{"compound": "cubic thallium lithium titanium oxide (TlLiTi4O8)", "space_group": "F-43m, cubic", "method": "RPBE", "remark": "doubtful: it includes the strain energy of another functional's geometry", "formation energy [eV/atom]": -2.43}
{"compound": "cubic indium cobalt fluoride (InCoF4)", "space_group": "P-43m, cubic", "method": "PBEsol", "density [g/cm³]": 4.092, "mean distance to the nearest neighbour [Å]": 1.933, "lattice constant a [Å]": 4.662, "mean distance from the Co site to its 4 nearest neighbours [Å]": 1.890}